Crystal; Space group; Case; Functional; Remark; Result
TaNbCP; P-6m2; (11-20) surface, 8.1 Å film; DFT-PBE; doubtful: the cells may differ in a second way, such as a distortion that only some of them made, so their differences needn't come from the stated change; mean density of states in a window of roughly ±0.2 eV centred on E_F 0.395 states/eV per atom
CdTeMoO6; P-421m, tetragonal; -; r2SCAN+D3(BJ); -; average electron effective mass 1.57 m_0
PrAg2Si2; I4/mmm, tetragonal; (100) surface, 4.2 Å thick; CHGNet 0.3.0 (machine-learned potential); -; E_surf 0.68 J/m2
TiSn3S8; R-3m, rhombohedral; v_Sn[0] defect, 24-atom simulation cell, with respect to the elemental phases; DFT-PBE; -; E_f 1.76 eV
ScAlO3; R3c; Zr substituting for Sc, 25% Zr; optB88-vdW; -; "total magnetic moment per cell 0.998 μB; maximum atom-resolved spin moment 0.427 μB"
GaAl4As5; Cm, monoclinic; (010) surface, 8.0 Å thick; PBEsol+D3(BJ); -; calculated band gap 1.10 eV
Ge3C; P-4m2, tetragonal; -; DFT-PBEsol; -; "S-wave velocity of the polycrystalline material 3.380 km s⁻¹; Debye temperature Θ_D from the average sound velocity 435.2 K"
Sc3InN4; Cmmm, orthorhombic; v_Sc[0] defect (site 2 of 2), 32-atom host supercell; HSE03; -; calculated electronic gap between occupied and empty levels 0.000 eV
TiSi (titanium monosilicide); -; thin film exposing the (100) face, film thickness ~11 Å; DFT-PBEsol; -; "cell length a 3.787 Å; b-axis lattice constant 4.135 Å; average nearest-neighbor distance 2.606 Å; thickness between the outermost atoms 9.072 Å"
Ga2Al2AsSb3; Pm, monoclinic; -; DFT-PBE; -; "calculated largest energy gap near the Fermi level 0.548 eV; calculated electronic gap between occupied and empty levels 0.548 eV"
SiP (silicon phosphide); -; nanosheet; DFT-HSE06; -; E_vac − E_CBM 3.60 eV
Mg4Sn2SiGeN8; P1, triclinic; -; DFT-PBEsol; -; average electron effective mass 0.21 m_0
NaTlO2; R-3m; N substituting for O, 1 in 14; DFT-PBE; -; calculated electronic gap between occupied and empty levels 0.112 eV
MoAs; I41md; under +0.5% of biaxial strain in the (001) plane; DFT-PBEsol; -; mean density of states in a window of roughly ±0.4 eV centred on E_F 0.658 states/eV per atom
WIr3O8; R-3, rhombohedral; -; SevenNet-0 (machine-learned potential); -; incompressibility 263 GPa
CdHg2Zn5S8; Pm, monoclinic; -; Stillinger-Weber (force field); -; mean atomic volume 21.7 Å3/atom
rock-salt PbSe; Fm-3m; (110) surface, 8.6 Å film; PET-OMat-S (machine-learned potential); -; E_surf 0.24 J/m2
TiS; P-6m2; (11-20) surface, 6.5 Å film; DFT-PBE; -; E_surf 1.59 J/m2
Ti4Co7Ge6; Im-3m, cubic; Ru_Co defect (6-fold site), Ru doping level: 14.3%; DFT-PBE; doubtful: the average over energy may be far from the value at the Fermi level itself, and can even change the other way; mean density of states in a window of roughly ±0.4 eV centred on E_F 0.588 states/eV per atom
Ta2W3Mo; Cmm2, orthorhombic; (010) surface, 9.1 Å thick; EAM (force field); -; E_surf 2.28 J/m2
Ge5Si; Imm2, orthorhombic; -; optB88-vdW; doubtful: it includes the strain energy of another functional's geometry; formation energy per atom 0.01 eV per atom
In2AlAs3; P3m1; neutral Al vacancy (site 1 of 2), 48-atom cell; DFT-PBE; -; "average nearest-neighbor outward relaxation at the defect site 0.005 Å; maximum host-atom displacement 0.164 Å"
MoSeTe; P63mc; -; DFT (LDA); -; incompressibility 50 GPa
Na3Ag2F5; Immm, orthorhombic; (010) surface, 7.3 Å thick; HSE06@PBE; -; calculated band gap 3.42 eV